Computed values

| Compound | Symmetry | Functional | Result |
|---|---|---|---|
| TaZr₂SiC₄ | P3m1, trigonal | PBEsol | elastic stiffness coefficient c33 303.3 GPa; elastic stiffness coefficient c44 28.25 GPa; Hill-averaged Poisson ratio 0.365; polycrystalline longitudinal elastic wave velocity v_l 6.050 km/s; polycrystalline shear wave velocity 2.791 km/s; Θ_D (elastic) 388.0 K |
| MoIr8 | I4/mmm | PBEsol | elastic stiffness coefficient c33 619.1 GPa; elastic stiffness coefficient c44 284.1 GPa; Hill-averaged Poisson ratio 0.239; polycrystalline longitudinal elastic wave velocity v_l 5.700 km/s; polycrystalline shear wave velocity 3.337 km/s; Θ_D (elastic) 455.6 K |
| La₄PS₃ | I4/mmm, tetragonal | r²SCAN | elastic stiffness coefficient c33 193.1 GPa; elastic stiffness coefficient c44 29.46 GPa; Hill-averaged Poisson ratio 0.265; polycrystalline longitudinal elastic wave velocity v_l 5.141 km/s; polycrystalline shear wave velocity 2.909 km/s; Θ_D (elastic) 324.6 K |
| Bi₆AgPt | R3̄, rhombohedral | r²SCAN | elastic stiffness coefficient c33 41.30 GPa; elastic stiffness coefficient c44 18.29 GPa; Hill-averaged Poisson ratio 0.415; polycrystalline longitudinal elastic wave velocity v_l 2.289 km/s; polycrystalline shear wave velocity 0.871 km/s; Θ_D (elastic) 95.41 K |
| Sc3Zr2N4 | R-3m | PBEsol | elastic stiffness coefficient c33 297.8 GPa; elastic stiffness coefficient c44 56.73 GPa; Hill-averaged Poisson ratio 0.265; polycrystalline longitudinal elastic wave velocity v_l 7.471 km/s; polycrystalline shear wave velocity 4.223 km/s; Θ_D (elastic) 596.6 K |
| In₂AgSc₃ | P4/mmm, tetragonal | PBEsol | elastic stiffness coefficient c33 97.61 GPa; elastic stiffness coefficient c44 60.35 GPa; Hill-averaged Poisson ratio 0.313; polycrystalline longitudinal elastic wave velocity v_l 4.455 km/s; polycrystalline shear wave velocity 2.325 km/s; Θ_D (elastic) 281.0 K |
| IrGa4Al | I4/mcm | r²SCAN | elastic stiffness coefficient c33 254.8 GPa; elastic stiffness coefficient c44 14.12 GPa; Hill-averaged Poisson ratio 0.357 |
| In₃La₄ | R3̄, rhombohedral | PBEsol | elastic stiffness coefficient c33 95.64 GPa; elastic stiffness coefficient c44 12.93 GPa; Hill-averaged Poisson ratio 0.338; polycrystalline longitudinal elastic wave velocity v_l 3.194 km/s; polycrystalline shear wave velocity 1.580 km/s; Θ_D (elastic) 170.6 K |
| In₂RuZr₆ | P6̄2m, hexagonal | PBEsol | elastic stiffness coefficient c33 159.6 GPa; elastic stiffness coefficient c44 47.65 GPa; Hill-averaged Poisson ratio 0.325; polycrystalline longitudinal elastic wave velocity v_l 4.692 km/s; polycrystalline shear wave velocity 2.387 km/s; Θ_D (elastic) 287.8 K |
| In₂Ti₈C₃N₃ | P3̄m1, trigonal | HSE06 | elastic stiffness coefficient c33 354.1 GPa; elastic stiffness coefficient c44 135.2 GPa; Hill-averaged Poisson ratio 0.203 |
| LaNiCuSi2 | P4/nmm | PBEsol | elastic stiffness coefficient c33 201.8 GPa; elastic stiffness coefficient c44 95.30 GPa; Hill-averaged Poisson ratio 0.256; polycrystalline longitudinal elastic wave velocity v_l 5.911 km/s; polycrystalline shear wave velocity 3.384 km/s; Θ_D (elastic) 443.3 K |
| Cu₄Pd₅W | P4/mmm, tetragonal | PBEsol | elastic stiffness coefficient c33 214.8 GPa; elastic stiffness coefficient c44 123.5 GPa; Hill-averaged Poisson ratio 0.345; polycrystalline longitudinal elastic wave velocity v_l 4.932 km/s; polycrystalline shear wave velocity 2.400 km/s; Θ_D (elastic) 338.3 K |
| Ti₃Hf₃GeSi₂ | P6̄2m, hexagonal | PBEsol | elastic stiffness coefficient c33 207.8 GPa; elastic stiffness coefficient c44 113.9 GPa; Hill-averaged Poisson ratio 0.247; polycrystalline longitudinal elastic wave velocity v_l 5.580 km/s; polycrystalline shear wave velocity 3.236 km/s; Θ_D (elastic) 416.4 K |
| BiRhS₂ | R3̄m, rhombohedral | HISS | elastic stiffness coefficient c33 244.5 GPa; elastic stiffness coefficient c44 9.41 GPa; Hill-averaged Poisson ratio 0.376 |
| Sn₂Al₂Ba | I4/mmm, tetragonal | PBEsol | elastic stiffness coefficient c33 56.67 GPa; elastic stiffness coefficient c44 12.08 GPa; Hill-averaged Poisson ratio 0.368; polycrystalline longitudinal elastic wave velocity v_l 3.396 km/s; polycrystalline shear wave velocity 1.554 km/s; Θ_D (elastic) 173.9 K |
| Ni₄LaGe₂ | I4/mcm, tetragonal | PBEsol | elastic stiffness coefficient c33 219.7 GPa; elastic stiffness coefficient c44 39.69 GPa; Hill-averaged Poisson ratio 0.379; polycrystalline longitudinal elastic wave velocity v_l 4.897 km/s; polycrystalline shear wave velocity 2.160 km/s; Θ_D (elastic) 298.5 K |
| Al₅Ni₂Ti | I4/mmm, tetragonal | PBEsol | elastic stiffness coefficient c33 223.3 GPa; elastic stiffness coefficient c44 103.5 GPa; Hill-averaged Poisson ratio 0.223; polycrystalline longitudinal elastic wave velocity v_l 7.422 km/s; polycrystalline shear wave velocity 4.431 km/s; Θ_D (elastic) 611.3 K |
| ordered TiIn₀.₅Al₀.₅ | P4/mmm, tetragonal | HISS | elastic stiffness coefficient c33 197.1 GPa; elastic stiffness coefficient c44 102.1 GPa; Hill-averaged Poisson ratio 0.223; polycrystalline longitudinal elastic wave velocity v_l 6.308 km/s; polycrystalline shear wave velocity 3.765 km/s; Θ_D (elastic) 479.8 K |
| HfSc₄Mg₃ | P4/mmm, tetragonal | PBEsol | elastic stiffness coefficient c33 70.48 GPa; elastic stiffness coefficient c44 55.25 GPa; Hill-averaged Poisson ratio 0.259; polycrystalline longitudinal elastic wave velocity v_l 5.007 km/s; polycrystalline shear wave velocity 2.857 km/s; Θ_D (elastic) 333.9 K |
| RuHf₂Ge₂ | P4/mbm, tetragonal | PBEsol | elastic stiffness coefficient c33 250.8 GPa; elastic stiffness coefficient c44 108.1 GPa; Hill-averaged Poisson ratio 0.297; polycrystalline longitudinal elastic wave velocity v_l 4.903 km/s; polycrystalline shear wave velocity 2.632 km/s; Θ_D (elastic) 342.1 K |
| AlZn₃Y₄ | R3̄m, rhombohedral | PBEsol | elastic stiffness coefficient c33 141.4 GPa; elastic stiffness coefficient c44 34.80 GPa; Hill-averaged Poisson ratio 0.258 |
| Ba3YHf2O9 | P-3m1 | PBEsol | elastic stiffness coefficient c33 219.5 GPa; elastic stiffness coefficient c44 92.80 GPa; Hill-averaged Poisson ratio 0.267 |
| Al₃NiPtRh | P4mm, tetragonal | PBEsol | elastic stiffness coefficient c33 226.6 GPa; elastic stiffness coefficient c44 111.8 GPa; Hill-averaged Poisson ratio 0.345 |
| V₂TiZrN₄ | R3̄m, rhombohedral | PBEsol | elastic stiffness coefficient c33 493.7 GPa; elastic stiffness coefficient c44 208.3 GPa; Hill-averaged Poisson ratio 0.267 |